First-principles data

AgAuSn (I4mm, tetragonal) was studied in PBEsol, where its bulk modulus equals 101 GPa.

Within rVV10, MoWS6 (P4cc) is found to have a bulk modulus of 36 GPa.

Within PBEsol, ordered Sc2P0.5As0.5Bi (P2/m, monoclinic) is found to have a bulk modulus of 80 GPa.

Within PET-OMat-S (machine-learned potential), CdAu2Al (P4/mmm, tetragonal) is found to have a bulk modulus of 94 GPa.

RhPd2In3 (P4/mmm, tetragonal) was studied in PET-MAD-S 1.6 (machine-learned potential), where its bulk modulus equals 121 GPa.

ordered Al0.25In0.75Se (Pm-3m, cubic) was studied in PBEsol, where its bulk modulus equals 63 GPa.

half-Heusler TiIrSb was studied in PBEsol, where its bulk modulus equals 173 GPa.

Zn2BiSbO6 (R-3) was studied in PBEsol, where its bulk modulus equals 139 GPa.

Within HSE06, HfIn2Sn (I-4m2) is found to have a bulk modulus of 83 GPa.

ordered Zn0.5Hg0.5S0.25Se0.75 (P3m1, trigonal) was studied in PBEsol, where its bulk modulus equals 59 GPa.

ScAl3O6 (P-6m2, hexagonal) was studied in PBEsol, where its bulk modulus equals 198 GPa.

Ba3MgSe4 (Pm-3m, cubic) was studied in PBEsol, where its bulk modulus equals 43 GPa.